DFT results

| Crystal | Symmetry | System | Functional | Remark | Result |
|---|---|---|---|---|---|
| Pt3 Ti2 | No. 63 | - | PET-OMat-S (machine-learned potential) | - | shear modulus (Hill average) 51.98 GPa; Young's modulus (Hill average) 142.6 GPa; Poisson's ratio (Hill average) 0.371; longitudinal speed of sound in a polycrystal 4.223 km/s; transverse speed of sound in a polycrystal 1.909 km/s; elastic Debye temperature 255.1 K |
| Sb4 Y2 Zn1 | No. 115 | - | PET-MAD-S 1.6 (machine-learned potential) | - | shear modulus (Hill average) 31.21 GPa; Young's modulus (Hill average) 79.62 GPa; elastic constant C11 114.8 GPa; elastic constant C12 52.25 GPa; elastic constant C13 42.49 GPa; elastic constant C33 61.41 GPa |
| C10F22 | P-1 | - | r2SCAN+D3(BJ) | - | shear modulus (Hill average) 4.85 GPa; Young's modulus (Hill average) 12.70 GPa; Poisson's ratio (Hill average) 0.309 |
| Al4 Co5 Nb2 Ni1 | No. 139 | - | PET-OMat-S (machine-learned potential) | - | shear modulus (Hill average) 88.11 GPa; Young's modulus (Hill average) 227.2 GPa; elastic constant C11 300.1 GPa; elastic constant C12 101.7 GPa; elastic constant C13 137.9 GPa; elastic constant C33 263.0 GPa |
| In1 Sc1 Se2 | No. 166 | at the lattice parameters of DyInSe$_2$ | GGA-PBEsol | - | shear modulus (Hill average) 21.32 GPa; Young's modulus (Hill average) 52.22 GPa; elastic constant C11 59.40 GPa; elastic constant C12 13.80 GPa; elastic constant C13 19.32 GPa; elastic constant C33 61.67 GPa |
| Cu1 O2 Rb5 Te1 | No. 123 | at the lattice parameters of Cs$_5$CuO$_2$Te | r²SCAN | - | shear modulus (Hill average) 6.76 GPa; Young's modulus (Hill average) 16.66 GPa; elastic constant C11 20.01 GPa; elastic constant C12 3.23 GPa; elastic constant C13 6.71 GPa |
| Hg1 Pt4 Sc5 | No. 123 | - | MACE-MPA-0 (machine-learned potential) | - | shear modulus (Hill average) 37.90 GPa; Young's modulus (Hill average) 102.1 GPa; elastic constant C11 147.9 GPa; elastic constant C12 95.60 GPa; elastic constant C13 96.32 GPa; elastic constant C33 134.7 GPa |
| LaIrFeB2 | I-4m2 | - | MACE-MPA-0 (machine-learned potential) | - | shear modulus (Hill average) 61.67 GPa; Young's modulus (Hill average) 155.5 GPa; elastic constant C11 226.3 GPa; elastic constant C12 48.91 GPa; elastic constant C13 65.80 GPa; elastic constant C33 165.0 GPa |
| Br2 Ca1 I2 Rb2 | No. 139 | - | PET-MAD-S 1.6 (machine-learned potential) | - | shear modulus (Hill average) 6.84 GPa; Young's modulus (Hill average) 17.66 GPa; elastic constant C11 34.14 GPa; elastic constant C12 6.82 GPa; elastic constant C13 5.41 GPa; elastic constant C33 24.54 GPa |
| Ba4Sn2Bi5 | P2/m | - | PET-OMat-S (machine-learned potential) | - | shear modulus (Hill average) 11.62 GPa; Young's modulus (Hill average) 30.78 GPa; Poisson's ratio (Hill average) 0.325; longitudinal speed of sound in a polycrystal 2.513 km/s; transverse speed of sound in a polycrystal 1.281 km/s; elastic Debye temperature 126.0 K |
| Al1 Te1 | No. 225 | at the lattice parameters of InTe | MACE-MPA-0 (machine-learned potential) | - | shear modulus (Hill average) 16.12 GPa; Young's modulus (Hill average) 39.59 GPa; elastic constant C11 44.56 GPa; elastic constant C12 14.13 GPa; elastic constant C44 16.75 GPa; Poisson's ratio (Hill average) 0.228 |
| SrSbAsO6 | P312 | - | SevenNet-l3i5 (machine-learned potential) | - | shear modulus (Hill average) 48.22 GPa; Young's modulus (Hill average) 124.1 GPa; elastic constant C11 223.7 GPa; elastic constant C12 96.57 GPa; elastic constant C13 46.75 GPa; elastic constant C33 113.8 GPa |
| Ni4 V1 Y1 | No. 216 | - | PET-OMat-S (machine-learned potential) | not the ground state | shear modulus (Hill average) 40.09 GPa; Young's modulus (Hill average) 109.1 GPa; elastic constant C11 183.8 GPa; elastic constant C12 103.5 GPa; elastic constant C44 40.07 GPa; Poisson's ratio (Hill average) 0.360 |
| Ga6 Li1 Ni1 | No. 123 | - | MACE-MPA-0 (machine-learned potential) | - | shear modulus (Hill average) 18.77 GPa; Young's modulus (Hill average) 50.61 GPa; elastic constant C11 80.02 GPa; elastic constant C12 30.07 GPa; elastic constant C13 48.25 GPa; elastic constant C33 99.78 GPa |
| Ti1 V2 W1 | No. 71 | - | MACE-MPA-0 (machine-learned potential) | - | shear modulus (Hill average) 50.13 GPa; Young's modulus (Hill average) 137.3 GPa; Poisson's ratio (Hill average) 0.370; longitudinal speed of sound in a polycrystal 5.115 km/s; transverse speed of sound in a polycrystal 2.324 km/s; elastic Debye temperature 316.8 K |
| Mg2Mn2S3Se | Cm | - | SevenNet-0+D3(BJ) (machine-learned potential) | - | shear modulus (Hill average) 16.00 GPa; Young's modulus (Hill average) 43.68 GPa; Poisson's ratio (Hill average) 0.365; longitudinal speed of sound in a polycrystal 4.944 km/s; transverse speed of sound in a polycrystal 2.279 km/s; elastic Debye temperature 270.9 K |
| In1 O3 Si1 | No. 162 | at the lattice parameters of InGeO$_3$ | SevenNet-l3i5 (machine-learned potential) | - | shear modulus (Hill average) 43.02 GPa; Young's modulus (Hill average) 109.0 GPa; elastic constant C11 157.8 GPa; elastic constant C12 62.20 GPa; elastic constant C13 31.31 GPa; elastic constant C33 141.9 GPa |
| Ac1 Fe1 H6 Li1 | No. 156 | - | PET-OMat-S (machine-learned potential) | - | shear modulus (Hill average) 24.67 GPa; Young's modulus (Hill average) 65.22 GPa; elastic constant C11 104.0 GPa; elastic constant C12 46.09 GPa; elastic constant C13 35.49 GPa; elastic constant C33 106.4 GPa |
| ordered Ba$_{0.5}$Sr$_{0.5}$LiSF | No. 99 | - | GGA-PBEsol | - | shear modulus (Hill average) 30.24 GPa; Young's modulus (Hill average) 75.82 GPa; elastic constant C11 106.0 GPa; elastic constant C12 19.86 GPa; elastic constant C13 36.11 GPa |
| Rh1 S1 Sb1 | No. 31 | - | PET-MAD-S 1.6 (machine-learned potential) | - | shear modulus (Hill average) 66.19 GPa; Young's modulus (Hill average) 168.3 GPa; Poisson's ratio (Hill average) 0.272; longitudinal speed of sound in a polycrystal 5.350 km/s; transverse speed of sound in a polycrystal 2.995 km/s; elastic Debye temperature 370.3 K |
| Hg1 S1 | No. 160 | at the lattice parameters of CdS | Stillinger-Weber (force field) | - | shear modulus (Hill average) 24.29 GPa; Young's modulus (Hill average) 65.43 GPa; elastic constant C11 105.6 GPa; elastic constant C12 56.51 GPa; elastic constant C13 51.62 GPa; elastic constant C33 110.5 GPa |
| C$_8$H$_9$N$_3$O$_2$Se$_2$ | No. 2 | - | r2SCAN+D3(BJ) | - | shear modulus (Hill average) 6.46 GPa; Young's modulus (Hill average) 16.79 GPa; Poisson's ratio (Hill average) 0.300 |
| PtAg3 | P63/mmc | started as Cmcm | PET-OMAD-S (machine-learned potential) | - | shear modulus (Hill average) 23.47 GPa; Young's modulus (Hill average) 66.29 GPa; energy relative to the I4/mmm structure 166.2 meV/atom; Poisson's ratio (Hill average) 0.412; longitudinal speed of sound in a polycrystal 3.597 km/s; transverse speed of sound in a polycrystal 1.391 km/s |
| Co4NiPd3 | R-3m | - | EAM (force field) | - | shear modulus (Hill average) 59.12 GPa; Young's modulus (Hill average) 159.4 GPa; elastic constant C11 273.6 GPa; elastic constant C12 134.1 GPa; elastic constant C13 116.0 GPa; elastic constant C33 291.5 GPa |